EAM (force field) run on PtCo3 [Pm-3m] finished: Hill shear modulus = 54.65 GPa, Hill-averaged Young's modulus = 149.8 GPa, elastic stiffness constant C11 = 229.2 GPa, elastic stiffness constant C12 = 175.5 GPa, elastic stiffness constant C44 = 87.62 GPa, ν_H = 0.371
PET-OMat-S (machine-learned potential) run on orthorhombic Mn2W3Sn [#65] finished: Hill shear modulus = 75.36 GPa, Hill-averaged Young's modulus = 197.0 GPa, ν_H = 0.307, polycrystalline longitudinal elastic wave velocity v_l = 4.399 km s⁻¹, S-wave velocity of the polycrystalline material = 2.321 km s⁻¹, Debye characteristic temperature from elastic data = 310.3 K
SevenNet-l3i5 (machine-learned potential) run on tetragonal MgMn2Pt9 [#123] finished: Hill shear modulus = 76.48 GPa, Hill-averaged Young's modulus = 204.5 GPa, elastic stiffness constant C11 = 285.5 GPa, elastic stiffness constant C12 = 179.4 GPa, elastic stiffness constant C13 = 172.2 GPa, elastic stiffness constant C33 = 268.2 GPa
PET-MAD-S 1.6 (machine-learned potential) run on tetragonal Hf5Pt3 [#115] finished: Hill shear modulus = 42.06 GPa, Hill-averaged Young's modulus = 115.6 GPa, elastic stiffness constant C11 = 230.5 GPa, elastic stiffness constant C12 = 89.73 GPa, elastic stiffness constant C13 = 112.8 GPa, elastic stiffness constant C33 = 301.2 GPa
PET-OMat-S (machine-learned potential) run on Ir4P4Se3S [R3] finished: Hill shear modulus = 118.0 GPa, Hill-averaged Young's modulus = 289.7 GPa, elastic stiffness constant C11 = 321.3 GPa, elastic stiffness constant C12 = 86.13 GPa, elastic stiffness constant C13 = 117.2 GPa, elastic stiffness constant C33 = 312.1 GPa
PET-OMat-S (machine-learned potential) run on orthorhombic Pb3CdS4 [#25] finished: Hill shear modulus = 20.87 GPa, Hill-averaged Young's modulus = 52.34 GPa, ν_H = 0.254, polycrystalline longitudinal elastic wave velocity v_l = 3.041 km s⁻¹, S-wave velocity of the polycrystalline material = 1.746 km s⁻¹, Debye characteristic temperature from elastic data = 194.6 K
EAM (force field) run on trigonal PtCu5Al4 [#156] finished: Hill shear modulus = 25.71 GPa, Hill-averaged Young's modulus = 70.32 GPa, elastic stiffness constant C11 = 133.5 GPa, elastic stiffness constant C12 = 87.68 GPa, elastic stiffness constant C13 = 56.85 GPa, elastic stiffness constant C33 = 130.5 GPa
WC run on CaBi2O6 [P-31m] finished: Hill shear modulus = 38.84 GPa, Hill-averaged Young's modulus = 100.4 GPa, elastic stiffness constant C11 = 176.2 GPa, elastic stiffness constant C12 = 92.32 GPa, elastic stiffness constant C13 = 49.50 GPa
PET-MAD-S 1.6+D3(BJ) (machine-learned potential) run on orthorhombic Al2OTe2 [#44] (remark: doubtful: it relaxed to a cell whose proportions differ from the given one's by over 8%) finished: Hill shear modulus = 20.20 GPa, Hill-averaged Young's modulus = 46.68 GPa, ν_H = 0.155, polycrystalline longitudinal elastic wave velocity v_l = 3.497 km s⁻¹, S-wave velocity of the polycrystalline material = 2.233 km s⁻¹, Debye characteristic temperature from elastic data = 244.6 K
r2SCAN meta-GGA run on trigonal Al6N2P3As [#156] finished: Hill shear modulus = 50.35 GPa, Hill-averaged Young's modulus = 130.1 GPa, elastic stiffness constant C11 = 163.9 GPa, elastic stiffness constant C12 = 74.37 GPa, elastic stiffness constant C13 = 59.46 GPa, elastic stiffness constant C33 = 226.6 GPa
HSE06 hybrid DFT run on tetragonal ScMnC2 [#129] (remark: doubtful) finished: Hill shear modulus = 37.48 GPa, Hill-averaged Young's modulus = 101.1 GPa, elastic stiffness constant C11 = 213.2 GPa, elastic stiffness constant C12 = 83.10 GPa, elastic stiffness constant C13 = 16.15 GPa, elastic stiffness constant C33 = 350.2 GPa
MACE-MPA-0 (machine-learned potential) run on tetragonal K2MnBr4 [#139] (remark: not the ground state) finished: Hill shear modulus = 7.52 GPa, Hill-averaged Young's modulus = 19.66 GPa, elastic stiffness constant C11 = 28.65 GPa, elastic stiffness constant C12 = 8.28 GPa, elastic stiffness constant C13 = 12.22 GPa, elastic stiffness constant C33 = 30.72 GPa